Computed values

Crystal	Case	Functional	Remark	Isotropic part of the zinc-67 hyperfine coupling [MHz]	Zn-67 anisotropic HFCC A_dip (A∥ = A_iso + 2A_dip) [MHz]
B4 ZnO	Ni_Zn, charge 0, spin 1, about Cs symmetry, nucleus: Zn with 4 O at 1.97 to 1.98 Å, 3.28 Å from the atom with the most spin, mean of 2 alike	r²SCAN on HSE06 geometries	rough, as it's sensitive to the k-mesh; the isotropic part lacks core polarization	-1.52	0.14